First-principles data

Formula  Space group  Case  Theory  Remark  Result
Hf2IrSi2  Immm  (100) surface, t_film = 3.8 Å  r2SCAN  -  average DOS within approximately ±0.2 eV of the Fermi level 0.863 states/eV per atom
ordered Sn0.2Ge0.8  C2/m  Al on the Sn site, substitution level 1/6  r2SCAN  -  average DOS within approximately ±0.4 eV of the Fermi level 0.073 states/eV per atom
Hf2Ta3  -  (001)-oriented slab, thickness ≈ 9 Å, indexed as {433} in the underlying cubic cell  vdW-DF2  -  WF 3.20 eV
gamma-copper molybdate  -  Ag on the Cu site (site 2 of 3), substitution level 1/6  PBEsol  doubtful  energy of substitution 1.51 eV
Zr3GeN  Cmcm  -  mBEEF  -  average DOS within approximately ±0.4 eV of the Fermi level 0.444 states/eV per atom
Ta10Ge5Si  I422  Ga substituting for Ge (9-fold site), 5% Ga  r2SCAN  -  cell parameter a 6.606 Å; cell parameter along the c axis 12.03 Å; average nearest-neighbor distance at the 9-coordinate dopant site 2.642 Å; lattice volume change on a per-atom basis -0.003 %
Sc2ZrAl6  P6/mmm  (10-10) surface, t_film = 13.3 Å  PBEsol  -  WF 4.30 eV
Fe9Se4S4  I4/mmm  -  SevenNet-l3i5 (machine-learned potential)  -  atomic volume 14.9 Å3/atom